DFT results

At the DFT-LDA level, a (100) slab of O6Sr2TiZr (I4/m, no. 87) (5.6-Å-thick slab) shows an average distance from each atom to its closest neighbor of 1.986 Å, a z_max − z_min of the slab's atomic positions of 4.730 Å and a shortest interatomic contact of 1.751 Å.
According to DFT (PBE), the (110) surface of FeCo3B2 (Fmm2) (7.3 Å film) has an average distance from each atom to its closest neighbor of 2.032 Å, a z_max − z_min of the slab's atomic positions of 6.255 Å and a shortest interatomic contact of 1.924 Å.